Simulation summary

triclinic Sn2HgZnP3Sb (space group P1); DFT (PBEsol); E_f 0.0 eV atom⁻¹
rhombohedral TaBi2NaO6 (space group R3), -1.5% equibiaxial strain in (10-10); DFT (PBEsol); V/N 14 Å^3/atom
monoclinic GaTe, +4.5% uniaxial deformation along [010], cell otherwise fixed; rVV10; frequency of the lowest Γ-point optical mode (negative values denote imaginary frequencies) 38.10 cm-1
In3AlTe6 (space group R3); MACE-MPA-0 (machine-learned potential); E_f -0.2 eV atom⁻¹